Simulation summary

* Hf1 S1 Se1 [P-3m1], external pressure of 4 GPa: B3PW91 (remark: doubtful: the step to a band edge, which was taken from another method's bands, may not hold here) calculated band gap 1.0 eV
* Mo6 Pt1 Rh1 [P4/mmm]: PBEsol calculated band gap 0.0 eV
* S4 Sn1 Zn3 [Pm]: PBE0@PBE calculated band gap 3.0 eV
* Ga1 In2 S3, two-dimensional crystal: HSE06@PBE calculated band gap 2.8 eV
* B2 Fe1 N3 [R32], -2.4% biaxial (0001) strain at constant perpendicular cell length: rev-vdW-DF2 (remark: doubtful: the gap is so narrow that the bands may be crossed or inverted) calculated band gap 0.0 eV
* Al1 Ni1 S7 Y3 [P6$_3$], FM spin arrangement: PBE calculated band gap 0.4 eV
* LuAP [C2/m]: PBEsol calculated band gap 4.1 eV
* C1 Ge3 Si4 [Pm], ε_[001] = +1.2%, uniaxial: optB88-vdW calculated band gap 0.0 eV
* Co2 K1 Zn9 [P6/mmm]: r2SCAN calculated band gap 0.0 eV
* Ni3 Sn4 [C2/m], +1% biaxial strain parallel to (001): PBE calculated band gap 0.0 eV; vs experiment: unstrained Ni3 Sn4 (C2/m): band gap = 0 eV (metallic, no gap)
* S1 Se1 Ti1 [P-6m2], P-6m2-ordered, unlike-pair fraction 50%: GFN1-xTB (tight binding) (remark: doubtful: it relaxed to a cell whose proportions differ from the given one's by over 8%) calculated band gap 0.0 eV
* Ru2 Ta1 Ti1 [P4/mmm], uniaxial strain ∥ [001]: +2%, transverse dimensions constant: PBEsol calculated band gap 0.0 eV
* Co2 Cu1 Ru1 [Imm2]: PBEsol calculated band gap 0.0 eV
* Ca2 O6 Sn1 Zr1 [I4/m], at the lattice parameters of Ca$_2$ZrTiO$_6$: PBE calculated band gap 4.4 eV
* ordered Cs$_{0.5}$K$_{0.5}$HF$_2$ [I422], +0.8% biaxial strain parallel to (001): GLLB-SC calculated band gap 12.1 eV
* As1 Ga1 In1 N1 [Pmm2]: PBE+D3(BJ) calculated band gap 0.0 eV
* alpha-cesium lead iodide [Pm-3m]: r²SCAN+D3(BJ) calculated band gap 1.5 eV
* LaYO3 [P3m1], +1.5% biaxial strain in the (10-10) plane: HSE06@PBE calculated band gap 5.9 eV
* MoSbI [P-6m2], at 1.5 GPa: PBE calculated band gap 0.0 eV
* Pb4SSe2Te [C2/m], +1% uniaxial strain along [010]: GLLB-SC calculated band gap 0.9 eV
* Hf1 S2 Se2 Sn1 [P2/m], +3% biaxial (100) strain at constant perpendicular cell length: LDA calculated band gap 0.0 eV
* ZrTiSi4 [F222], at 2.5 GPa: SCAN calculated band gap 0.0 eV
* Li7 O6 Ta1 [R3]: r2SCAN calculated band gap 5.1 eV
* GeSi2O6 [C222], +1% biaxial strain in the (100) plane: PBEsol calculated band gap 4.5 eV
* ordered InSe$_{0.5}$S$_{0.5}$, two-dimensional crystal: PBEsol calculated band gap 1.7 eV
* ordered Ge$_{0.1}$Si$_{0.9}$ [R3m], at the lattice parameters of SnSi$_9$: PBE calculated band gap 0.6 eV
* Si11 Sn1 [P3m1], -2.25% biaxial (0001) strain at constant perpendicular cell length: PBEsol calculated band gap 0.0 eV
* ordered Ge$_{0.75}$Si$_{0.25}$O$_2$ [R-3], +2.4% biaxial strain parallel to (0001): HSE06@PBE calculated band gap 2.8 eV
* GeSiO4 [Cmmm], +3% uniaxial strain along [010], other dimensions held: r²SCAN0 calculated band gap 6.0 eV
* C1 Hf1 N2 Ti2 [I4/mmm], ε_[001] = -1.5%, uniaxial: PBEsol calculated band gap 0.0 eV
* RuIr [Pm-3m], on the lattice of RuTa: PBE calculated band gap 0.0 eV
* hexagonal Ag2O [P-3m1], -1% uniaxial strain along [11-20]: PBE+D4 calculated band gap 0.0 eV; vs experiment: unstrained Ag2O (Pn-3m): band gap = 1.4 eV (direct, approximate)